With r2SCAN, we obtain for MnFeCoIr in F$\bar{4}$3m an E$_{f}$ of -0.3 eV per atom.
Calculations on Ba3Zr4O11 in Cmmm with HSE06 yield a calculated smallest valence-to-conduction band separation at the same k-point of 4.78 eV.
Calculations on RbLiBeF$_{4}$ in P3 with r2SCAN yield an E$_{f}$ of -3.3 eV per atom.
Calculations on Zn$_{3}$AsI$_{3}$ in Pm with HSE06 yield a calculated smallest valence-to-conduction band separation at the same k-point of 2.44 eV.
In the lab, BiCu3S3 (P212121) shows an optical gap of 1.4 eV (direct forbidden Tauc fit, optical absorption). With r2SCAN, we obtain for BiCu$_{3}$S$_{3}$ in R$\bar{3}$ a calculated band-gap energy of 0.9 eV.
Calculations on Cs2KAs in P21/m with r²SCAN+rVV10 yield an E$_{f}$ of -0.5 eV per atom.
With r2SCAN, we obtain for CmF$_{3}$ in P6$_{3}$/mmc an average volume per atom of 13 Å^3/atom.
Calculations on ordered Cs$_{0.5}$Li$_{0.5}$Se in I4/mcm with r2SCAN yield a crystal density of 3.74 g/cc, an energy above the convex hull of competing phases of 92 meV atom⁻¹ and a crystal binding energy relative to isolated atoms of 2.90 eV per atom.
Calculations on GaCr3S6 in R3 with r2SCAN yield a calculated band-gap energy of 1.1 eV.
With r2SCAN, we obtain for GdRuSi in P4/nmm a crystal density of 8.08 g/cc, an energy above the convex hull of competing phases of -43 meV atom⁻¹, a crystal binding energy relative to isolated atoms of 5.85 eV per atom and a N(E$_{F}$) of 0.48 per eV per atom.
With r²SCAN+U, we obtain for double perovskite La$_{2}$NiPtO$_{6}$ a net magnetic moment μ of 0.0 μ_B/atom.
Calculations on ZrTa2Ni9 in I4/mmm with r2SCAN yield an average volume per atom of 12 Å^3/atom.